Computed values

gas-phase reaction NbF4 → NbF3 + F / PBE0-D3(BJ) (remark: not checked against measurements; a ground state's spin is unsure) / bond dissociation enthalpy (BDE) at 298 K 544.5 kJ/mol / molar reaction entropy Δ_rS_m at 298 K and 1 bar 147 J/(mol K)
reaction HF + SiH(GeH3)2(SiH3) → SiHF(GeH3)(SiH3) + GeH4 in aqueous solution, undissociated molecules at 1 mol/L in pure water, no explicit solvent / ωB97M-V/SMD//B3LYP-D4 (remark: checked against only a few measurements; the continuum hydrates HF too weakly) / ΔG at 25 °C -79.8 kJ/mol / electronic reaction energy -69.5 kJ/mol
ferroelectric t-PbTiO3(001) (P4mm) between (001)-oriented platinum plates with no voltage across them, 25 cation planes thick, ending in PbO, fcc Pt strained to fit the film, abrupt single-domain model / PBEsol on r²SCAN+rVV10 geometries (remark: the same calculation in HSE06 missed its lab check) / n-type Schottky barrier with polarisation pointing away from the interface 1.05 eV / electron barrier height for polarization directed toward the interface 0.73 eV / φ_Bp at the interface where P points from the electrode into the film 0.64 eV / hole Schottky barrier height with polarization pointing toward the interface 0.96 eV
RuAl (space group Pm-3m), V_Al–F complex, F next to 2 Al and 2 Ru, one Ru atom moved from its own site to a site of Al, including the vacancy's formation, F taken from F2 gas, removed Al referred to the pure element / PBEsol on rescaled r²SCAN geometries (remark: not checked against measurements) / energy of solution ΔE_sol (ZPE not included) 1.81 eV / zero-point-corrected dissolution energy (zero-point term from r²SCAN) 1.81 eV
amorphous In-Ga oxide (In:Ga = 3:1), In atom (neighbours O at 2.11, 2.14, 2.16 and 2.21 Å; nearest metal In at 2.90 Å; 2.14 Å from the defect) with the most spin in its sphere at an O vacancy holding one H (charge 0; as H on metal; the missing O was bonded to 2 In and 1 Ga; nearest metals In at 2.0 Å, In at 2.1 Å, In at 3.4 Å, In at 3.5 Å and In at 3.7 Å) / LAK on r²SCAN geometries (remark: a learned potential made the glass; this form is never the stable one in HSE06) / N_s↑ − N_s↓ in the atom's PAW sphere 0.089 electrons / atomic p spin population (PAW sphere) 0.071 electrons / d spin density integrated over the atom's PAW sphere 0.006 electrons
Re solute at the Σ11 (113)/[1-10] symmetrical tilt grain boundary of bcc Mo, one solute atom per 0.99 nm² / r²SCAN (remark: not checked against measurements) / E_seg^FS (substitutional site in bulk Mo → most stable site on either fracture surface, negative = bound) -0.13 eV
amorphous In-Ga-Zn oxide (In:Ga:Zn = 1:3:6), O atom (bonded to 1 In, 1 Ga and 2 Zn at 1.87 to 2.22 Å), defect-free, quenched sample 4 / r²SCAN (remark: such values missed their lab check; a learned potential made the glass) / ¹⁷O quadrupolar coupling constant C_Q 2.15 MHz / asymmetry parameter η of the electric field gradient tensor 0.08
polar orthorhombic Hf0.5Zr0.5O2 (space group 29) with cation-site Sb at 6.25% and compensating O vacancies on 1.56% of the O sublattice, stress-free, one quasi-random Hf15Zr15Sb2O63 cell / r²SCAN (remark: not checked against measurements) / Hill average of the bulk modulus, K_H 196 GPa / arithmetic mean of the Voigt and Reuss shear moduli 102 GPa
amorphous In-Ga-Zn oxide (In:Ga:Zn = 4:1:1), In atom (bonded to 6 O at 2.11 to 2.45 Å), defect-free, quenched sample 3 / r²SCAN (remark: such values missed their lab check, which had only other elements; a learned potential made the glass) / ¹¹⁵In NQCC (C_Q) 287 MHz / asymmetry parameter η of the electric field gradient tensor 0.22
Ta(NMe2)5 adsorbed on hydroxylated bixbyite Y2O3(111), with 3.1 bridging OH per nm², coverage 0.52 per nm², intact / HSE06-D3//r²SCAN+rVV10 (remark: not checked against measurements) / electronic adsorption energy ΔE_ads, exothermic negative -1.49 eV
clean TiN(100), reaction Ru(EtCp)(dmpd) → Ru(EtCp)* + dmpd* (Ru(EtCp)(dmpd) = (2,4-dimethylpentadienyl)(ethylcyclopentadienyl)ruthenium) at a full inhibitor layer of bis(dimethylamino)dimethylsilane (bound by SiMe2(NMe2)2 → SiC4H12N* + C2H6N*; 1.1 per nm²), less one molecule per cell,, 1.78 nm² cell / rev-vdW-DF2//r²SCAN+rVV10 (remark: not checked against measurements) / reaction energy from the separated reactants to the adsorbed products -0.92 eV
Al (space group Fm-3m), H–H interstitial–interstitial complex, 108-site supercell, 1.93 Å apart, sharing 3 host neighbours, one H beside 4 Al, one H beside 6 Al / PBEsol on rescaled r²SCAN geometries (remark: not checked against measurements; takes r2SCAN's k-mesh correction, which is too large for this functional) / binding energy (positive for attraction) -0.049 eV
gas-phase protolysis ZnCl2 + HN(CH3)2 → Zn(N(CH3)2)Cl + HCl / collision-limit rate theory on r²SCAN-D4//ωB97X-D3(BJ) (remark: the same calculation in ωB97M-V missed its lab check on rates; no saddle was found, and the real rate may be far lower) / upper bound on log10 k_HPL at 100 °C (k in cm³/molecule/s) -25.0 / upper bound on log10 k_HPL at 200 °C (k in cm³/molecule/s) -21.7 / upper bound on log10 k_HPL at 300 °C (k in cm³/molecule/s) -19.6 / upper bound on log10 k_HPL at 400 °C (k in cm³/molecule/s) -18.0
Ag(110) substrate with a pseudomorphic Co coating, 2 monolayers / r²SCAN+rVV10 (remark: two layers have merged into one denser, buckled layer) / work function 4.56 eV / minimum interatomic distance between the first monolayer and substrate Ag 2.71 angstrom / first-layer Bader charge per atom 0.05 e / abs(μ_spin) per atom (Hirshfeld, top layer) 2.06 μB / d-band center of the top layer relative to the Fermi level -1.68 eV
C substituting for one Co atom in the top layer of Co/Si-terminated CoSi2(110) / rev-vdW-DF2 / signed vertical distance of C above the clean slab's top atoms -0.43 angstrom / C off-centering distance 0.64 angstrom / C–Si nearest-neighbour distance 1.94 angstrom / Bader charge on C -2.33 e / maximum displacement of the host atoms 0.53 angstrom
PdSn (space group Pnma), r2SCAN structure, axes b < a < c / r²SCAN + spin-orbit coupling / (ρ₀λ)_a, constant mean free path 15.3 ×10⁻¹⁶ Ω m² / (ρ₀λ)_b, constant mean free path 15.8 ×10⁻¹⁶ Ω m² / ρλ along the c axis at constant λ 20.7 ×10⁻¹⁶ Ω m² / ρ_0λ from the directionally averaged conductivity in the constant-mean-free-path approximation 17.0 ×10⁻¹⁶ Ω m²